Computed values

formula & space group & case & method & remark & result \\
\hline
alpha-Al2O3 & R-3c & Zn on Al's site next to a vacancy of Al, charge -1, spin 3/2, about C1 symmetry, nucleus: O with 4 Al at 1.86 to 2.07 Å, 2.28 Å from the atom with the most spin & hybrid DFT (HSE06) & the ground state is unsure & ¹⁷O A-tensor eigenvalue of smallest magnitude -3.04 MHz; ¹⁷O A-tensor eigenvalue of intermediate magnitude -3.10 MHz; largest-magnitude principal value of the ¹⁷O hyperfine tensor -27.7 MHz; core correction A$_{1c}$ to the ¹⁷O Fermi-contact hyperfine coupling 6.70 MHz \\
ruthenium metal (Ru) & P6$_3$/mmc, No. 194 & random substitution of ruthenium by iridium, defect-to-lattice-site ratio 6.2:100 & r2SCAN on PBEsol geometries & - & rough proportion of the projected density of states (PDOS) at the Fermi energy due to ruthenium 95 %; rough proportion of the projected density of states (PDOS) at the Fermi energy due to iridium 5 % \\
2×1-reconstructed (100) face of germanium with each row consisting of identically oriented OH–Ge–Ge–H dimers & - & band of the symmetric C-H stretch of CH2 bonded to C and N (2 modes per cell) at the reacting site after the step O-H* + Hf(NEtMe)4 → O-Hf(NEtMe)3* + HNEtMe, cell area 1.3 nm² & r2SCAN+rVV10 & not checked against measurements; the product may have lower forms & I$_{IR}$ per cell (E ⊥ surface) 11 km/mol \\
hydroxylated ($\bar{1}$11) face of monoclinic-phase ZrO$_2$ bearing 4.5 bridging OH groups per square nanometer & - & N atom (bonded to 2 C and Hf, and to Zr of the surface; one of 2 alike) of intact adsorbed Hf(NEtMe)4, surface concentration Γ = 0.75 nm⁻² & r2SCAN ΔSCF on r2SCAN+rVV10 geometries & not checked against measurements; at best metastable, as a reacted form is lower; a bond of the surface opens & N 1s BE shift with respect to N attached to 2 C and one Hf in gas-phase tetrakis(ethylmethylamino)hafnium -0.62 eV; initial-state contribution to the N 1s core-level shift relative to N bonded to 2 C and Hf in gas-phase Hf(NEtMe)4 0.54 eV; screening contribution to the N 1s binding energy shift with respect to N bound to 2 C and Hf in gaseous TEMAH -1.16 eV \\
(110) face of bare tantalum & - & ordered monolayer of the alcohol C10H5F17O (R-OH → RO* + ½ H2, R = 1H,1H,2H,2H-perfluorodecyl), molecular coverage 3.26 nm⁻², 1 per periodic cell & optB88-vdW on rev-vdW-DF2 geometries & not checked against measurements & grafting energy per molecule from the vapour onto the ungrafted surface (favourable when negative) -3.45 eV \\
hexagonal La2O3 & P-3m1 & N on O's site next to Si on La's site, charge -2, on the O site with 6 La at 2.73 Å & DFT (r2SCAN) & such values missed their lab check & initial-state O 1s core-level shift (CLS) in binding energy vs. pristine bulk, mean over 2 atoms 4.3 Å from the defect centre -0.21 eV \\
single O vacancy in the near-interface region of an amorphous Al$_2$O$_3$/($\bar{2}$01)-oriented β-Ga$_2$O$_3$ structure & - & 6.0 Å into the β-Ga2O3 from interface 1, total charge +2, reaction: H in the O vacancy + H on a nearby anion → the vacancy + H2 & HISS + transition-state theory with a kT/h prefactor & one path at one site in one model; not checked against measurements & common logarithm of the forward rate coefficient in s⁻¹, with zero-point correction, at 125 °C -1.6; common logarithm of the forward rate coefficient in s⁻¹, with zero-point correction, at 400 °C 4.5; log10 k$_r$ (s⁻¹, ZPE-corrected, T = 125 °C) 5.1; log10 k$_r$ (s⁻¹, ZPE-corrected, T = 400 °C) 8.5 \\
perovskite SrZrO$_3$ with 1 Zr replaced by Ta and 1 O by N in a supercell of 8 formula units & - & most favorable arrangement found, cell and ions relaxed, space group P1, referred to pseudo-cubic axes a ≤ b ≤ c & r2SCAN+rVV10 & not checked against measurements; includes local shifts around the defects & average polar displacement of Zr along a 0.002 Å; site-averaged Zr polar displacement δ$_b$ 0.003 Å; average Zr polar off-centering along c 0.012 Å \\
Zn$_2$SnO$_4$ (P$_{4122}$) with Hf replacing 6.25% of the Zn atoms, i.e. 1.5×10²¹ Hf atoms per cm³ & - & periodic supercell, dopant charge state q = 0, site next to 6 O, undoped r2SCAN cell parameters, site point group 2, SOC not included & DFT (r2SCAN) & the same calculation in HSE06 missed its lab check; another form is close in energy, and other methods may prefer it & rigid-band optical mass m*$_{opt}$ along c of the undoped crystal at matched electron density 0.580 m₀; optical effective mass for E ⊥ c (pure host, rigid bands, equal electron count) 0.596 m₀ \\
the reaction cyclo[CH(SiCl2)CHCHCHCH]* → (Cp)* + SiCl2* on Si/Ti-terminated C54-TiSi2(131) (axes a < b < c) & - & - & RPBE//rev-vdW-DF2 & - & activation barrier relative to the adsorbed reactant 0.69 eV \\
reaction Al(C$_2$H$_5$)I$_2$* → AlI$_2$* + C$_2$H$_5$* on Al/Cu-terminated θ-CuAl$_2$(101) & - & - & RPBE//rev-vdW-DF2 & - & activation barrier relative to the adsorbed reactant 0.77 eV; transition-state energy referenced to the vapour-phase reactant 0.00 eV \\
quartz (silicon dioxide) & P3$_2$21, No. 154 & Sn atom occupying a Si lattice site neighboring a S atom occupying an O lattice site, global-minimum configuration found for each charge state & DFT (r2SCAN) & not checked against measurements & relaxation volume in charge state -1 with the Fermi level at the valence band maximum 49.5 Å³; relaxation volume of the defect with charge -1, electron chemical potential at the CBM 34.6 Å³ \\
Si-Si bond oxidation by H$_2$O$_2$ with F⁻ ions in aqueous solution, SiH(OH)$_2$-SiH$_3$ cluster model of silicon & - & multi-step oxidation pathway, 3 extra explicit waters, 1 mol L⁻¹ pre-associated etchant & ωB97M-V/SMD//B3LYP-D4 & this method missed its lab check & largest free energy barrier at 25 °C measured from the reactants or any preceding minimum 63.0 kJ mol⁻¹; lg(k/s⁻¹) per bond from Eyring theory at 25 °C and c(preassociated etchant) = 1 mol/L 1.8 \\
hydroxylated monoclinic HfO2(001), with 7.6 bridging OH per nm² & - & C atom (bonded to 2 H, O and C) of intact adsorbed EtOH, coverage 0.95 per nm² & r2SCAN+rVV10 & - & r(C-H) 1.09 Å; r(C-O) 1.45 Å; C-C bond distance 1.51 Å; vertical distance above the highest heavy atom of the adsorbate-free surface 2.2 Å \\
InN & P63mc & wurtzite structure, in shear on (10-10) along [-12-10], other stresses relaxed & RPBE & not checked against measurements & engineering shear strain at peak shear stress 24.5 % \\
W2N & I41/amd & free-standing 1.13 nm thick (101) film, 18 atomic layers, both faces W-terminated and cut 0.94 Å above the next N/W layer, 300 K, current along [1-1-1] & DFT (r2SCAN) & not checked against measurements; magnetic here, unlike the bulk, perhaps spuriously; functionals differ widely on its moments & width-normalized ballistic conductance at ΔE$_F$ = -0.2 eV 5.56 G₀/nm; width-normalized ballistic conductance at ΔE$_F$ = -0.1 eV 6.06 G₀/nm; width-normalized ballistic conductance at ΔE$_F$ = +0.1 eV 5.54 G₀/nm; width-normalized ballistic conductance at ΔE$_F$ = +0.2 eV 5.49 G₀/nm \\